* monoclinic La₂Fe₂SiGe₃ [#8]: r2SCAN calculated band gap 0.00 eV